Computed values

At the DD-r²SCAN + one-dimensional multiphonon theory with HSE06 coupling level, F at an interstitial site (F(i)) in zincblende Si0.5Ge0.5 (ordered-alloy cell, N↑ − N↓ equivalent to 0 μB with defect charge +1 and 1 μB with defect charge 0) (remark: the same atoms are lower as another defect; one charge is never the lowest (negative U); such values missed their lab check badly, and real capture can be far faster) shows a direct MPE hole capture cross section at 300 K (initial charge 0) of 1.3e-17 cm².

At the r²SCAN + one-dimensional multiphonon theory with HSE06 coupling level, interstitial O in wurtzite GaN [P63mc] (net spin 1 μB at charge -1 and 0 μB at charge -2, in a metastable form at charge -2) (remark: one charge is never the lowest (negative U); from an extrapolated curve; other routes probably dominate; depends on where the coupling is taken; such values missed their lab check badly, and real capture can be far faster) shows a direct MPE hole capture cross section at 300 K (initial charge -2) of 2.2e-17 cm².

At the DD-r²SCAN + one-dimensional multiphonon theory with HSE06 coupling level, Ir incorporated on the Si sublattice (Ir(Si)) in α-quartz SiO2 [P3221] (net magnetization 2 μB (q = +1), 3 μB (q = 0), metastable geometry for q = +1) (remark: from an extrapolated curve; such values missed their lab check badly, and real capture can be far faster) shows a direct MPE hole capture cross section at 300 K (initial charge 0) of 2.3e-20 cm².

At the r²SCAN + one-dimensional multiphonon theory with HSE06 coupling level, Ta at an interstitial site (Ta(i)) in monoclinic HfO2 (spin state with total moment 0 μB for defect charge +1 and 1 μB for defect charge 0) (remark: from an extrapolated curve; near or past the s-wave limit, so it only shows fast capture; such values missed their lab check badly, and real capture can be far faster) shows a σn (direct multiphonon, 300 K, q = +1) of 6.2e-14 cm².

At the HSE06 + one-dimensional multiphonon theory level, As incorporated on the O sublattice (As(O)) in beta-Ga2O3 (on O bonded to 3 Ga at 1.91 Å on average, magnetization 1 μB per cell at charge 0 and 0 μB per cell at charge -1) (remark: one charge is never the lowest (negative U); the host also self-traps holes; from an extrapolated curve; other routes probably dominate; such values missed their lab check badly, and real capture can be far faster) shows a direct MPE hole capture cross section at 300 K (initial charge -1) of 2.4e-22 cm², a direct MPE hole capture cross section at 150 K (initial charge -1) of 1.8e-23 cm², a direct MPE hole capture cross section at 450 K (initial charge -1) of 4e-21 cm², a hole capture coefficient Cp at 300 K by direct multiphonon capture, initial charge state -1 of 1.4e-15 cm³/s and an activation energy of the hole capture cross section near 300 K for charge state -1 of 0.15 eV.

According to HSE06 + one-dimensional multiphonon theory, Rh incorporated on the Zn sublattice (Rh(Zn)) in zincite (ZnO) (spin state with total moment 1 μB for defect charge +2 and 2 μB for defect charge +1) (remark: other routes probably dominate; such values missed their lab check badly, and real capture can be far faster) has a σn (direct multiphonon, 300 K, q = +2) of 1.2e-15 cm², a σn (direct multiphonon, 150 K, q = +2) of 8.5e-16 cm², a σn (direct multiphonon, 450 K, q = +2) of 1.7e-15 cm², a nonradiative electron capture coefficient at 300 K, direct multiphonon emission, for a center initially in charge state +2 of 2.7e-08 cm³/s and an apparent activation energy for thermally activated electron capture, from σn(T) near 300 K, capture at charge +2 of 0.02 eV.

At the HSE06 + one-dimensional multiphonon theory level, a vacancy–Mg defect pair (V(N)–Mg(Si)) in β-Si3N4 (on N bonded to 3 Si at 1.74 Å on average, magnetization 1 μB per cell at charge -2 and 0 μB per cell at charge -3) (remark: the pair isn't bound at some charges; other routes probably dominate; the repulsion is overstated; such values missed their lab check badly, and real capture can be far faster) shows a σn (direct multiphonon, 300 K, q = -2) of 2.5e-22 cm², a σn (direct multiphonon, 150 K, q = -2) of 7.9e-24 cm², a σn (direct multiphonon, 450 K, q = -2) of 1.2e-21 cm², a nonradiative electron capture coefficient at 300 K, direct multiphonon emission, for a center initially in charge state -2 of 3.4e-15 cm³/s and an apparent activation energy for thermally activated electron capture, from σn(T) near 300 K, capture at charge -2 of 0.11 eV.

At the r²SCAN + one-dimensional multiphonon theory with HSE06 coupling level, a H–P defect pair (H(i)–P(Si)) in 4H-SiC (quasi-cubic (k) Si site, total magnetic moment 0 μB for q = +2 and 1 μB for q = +1, metastable configuration for q = +1) (remark: one charge is never the lowest (negative U); it has rearranged away from the named sites; the pair isn't bound at some charges; one vibration describes it poorly; such values missed their lab check badly, and real capture can be far faster) shows a direct MPE hole capture cross section at 300 K (initial charge +1) of 2.9e-24 cm².

According to HSE06 + one-dimensional multiphonon theory, Cu incorporated on the In sublattice (Cu(In)) in bixbyite In2O3 [Ia-3] (In sublattice position coordinated by 6 O atoms, mean separation 2.18 Å, total spin magnetization 2 μB (charge state 0), 1 μB (charge state -1), metastable state of the -1 defect) (remark: such values missed their lab check badly, and real capture can be far faster) has a σn (direct multiphonon, 300 K, q = 0) of 1e-15 cm², a σn (direct multiphonon, 150 K, q = 0) of 1.7e-15 cm², a σn (direct multiphonon, 450 K, q = 0) of 7.3e-16 cm², a nonradiative electron capture coefficient at 300 K, direct multiphonon emission, for a center initially in charge state 0 of 2.6e-08 cm³/s and an apparent activation energy for thermally activated electron capture, from σn(T) near 300 K, capture at charge 0 of -0.02 eV.

At the HSE06 + one-dimensional multiphonon theory level, Sb on Si's site next to interstitial N in diamond cubic Si [Fd-3m] (net spin 1 μB at charge +1 and 0 μB at charge 0) (remark: such values missed their lab check badly, and real capture can be far faster) shows a direct MPE hole capture cross section at 300 K (initial charge 0) of 1.6e-15 cm², a direct MPE hole capture cross section at 150 K (initial charge 0) of 2.9e-15 cm², a direct MPE hole capture cross section at 450 K (initial charge 0) of 1.1e-15 cm², a hole capture coefficient Cp at 300 K by direct multiphonon capture, initial charge state 0 of 2.4e-08 cm³/s and an activation energy of the hole capture cross section near 300 K for charge state 0 of -0.02 eV.

At the HSE06 + one-dimensional multiphonon theory level, Au incorporated on the In sublattice (Au(In)) in zincblende InP (spin state with total moment 2 μB for defect charge 0 and 1 μB for defect charge -1) (remark: the spin is unsure; from an extrapolated curve; other routes probably dominate; such values missed their lab check badly, and real capture can be far faster) shows a direct MPE hole capture cross section at 300 K (initial charge -1) of 7.3e-16 cm², a direct MPE hole capture cross section at 150 K (initial charge -1) of 7.3e-17 cm², a direct MPE hole capture cross section at 450 K (initial charge -1) of 2.7e-15 cm², a hole capture coefficient Cp at 300 K by direct multiphonon capture, initial charge state -1 of 1e-08 cm³/s and an activation energy of the hole capture cross section near 300 K for charge state -1 of 0.09 eV.

According to HSE06 + one-dimensional multiphonon theory, Re on Ga's site in InGaZnO4 [P2/m] (with its cations ordered, net spin 2 μB at charge +2 and 3 μB at charge +1) (remark: from an extrapolated curve; other routes probably dominate; such values missed their lab check badly, and real capture can be far faster) has a σn (direct multiphonon, 300 K, q = +2) of 4.1e-17 cm², a σn (direct multiphonon, 150 K, q = +2) of 1.1e-19 cm², a σn (direct multiphonon, 450 K, q = +2) of 4.1e-16 cm², a nonradiative electron capture coefficient at 300 K, direct multiphonon emission, for a center initially in charge state +2 of 9.6e-10 cm³/s and an apparent activation energy for thermally activated electron capture, from σn(T) near 300 K, capture at charge +2 of 0.18 eV.

At the HISS + one-dimensional multiphonon theory with HSE06 coupling level, Ti at an interstitial site (Ti(i)) in diamond-cubic Ge [Fd-3m] (spin state with total moment 2 μB for defect charge +2 and 3 μB for defect charge +1) (remark: from an extrapolated curve; such values missed their lab check badly, and real capture can be far faster) shows a direct MPE hole capture cross section at 300 K (initial charge +1) of 7.8e-21 cm².

At the HISS + one-dimensional multiphonon theory with HSE06 coupling level, Ru incorporated on the Zr sublattice (Ru(Zr)) in monoclinic ZrO2 (spin state with total moment 2 μB for defect charge 0 and 1 μB for defect charge -1) (remark: such values missed their lab check badly, and real capture can be far faster) shows a σn (direct multiphonon, 300 K, q = 0) of 4.5e-23 cm².

At the HISS + one-dimensional multiphonon theory with HSE06 coupling level, S on O's site in MgO [Fm-3m] (net spin 0 μB at charge +2 and 1 μB at charge +1) (remark: a lower electronic state was found; one vibration describes it poorly; other routes probably dominate; such values missed their lab check badly, and real capture can be far faster) shows a σn (direct multiphonon, 300 K, q = +2) of 1.8e-22 cm².

At the DD-r²SCAN + one-dimensional multiphonon theory with HSE06 coupling level, Ru incorporated on the Ga sublattice (Ru(Ga)) in cubic GaAs (spin state with total moment 0 μB for defect charge +1 and 1 μB for defect charge 0) (remark: from an extrapolated curve; other routes probably dominate; such values missed their lab check badly, and real capture can be far faster) shows a σn (direct multiphonon, 300 K, q = +1) of 1.5e-21 cm².